DFT results

| Formula | Symmetry | Case | Method | Remark | Result |
|---|---|---|---|---|---|
| TaSi2 | #180 | Zr(Si) defect, chemical potentials bounded by the elemental phases or spontaneous vacancy formation, competing compounds not considered | PBEsol on r2SCAN geometries | not checked against measurements | dissolution energy of Zr from bulk Zr (Ta-rich) 1.28 eV; dissolution energy of Zr from bulk Zr (Si-rich) 2.16 eV |
| NiSi2 | #225 | K(Si) defect, chemical potentials bounded by the elemental phases or spontaneous vacancy formation, competing compounds not considered | optB86b-vdW on r2SCAN geometries | not checked against measurements | dissolution energy of K from bulk K (Ni-rich) 3.45 eV; dissolution energy of K from bulk K (Si-rich) 3.94 eV |
| RhAl | Pm-3m | Ti on Rh's site, rich limits set by the pure elements or spontaneous vacancies, ignoring other compounds | PBEsol on r2SCAN geometries | not checked against measurements | dissolution energy of Ti from bulk Ti (Rh-rich) 2.31 eV; dissolution energy of Ti from bulk Ti (Al-rich) 0.37 eV |
| Zr | #194 | Sn(Zr) defect | PBEsol on r2SCAN geometries | not checked against measurements | heat of solution of Sn from bulk tin -1.39 eV |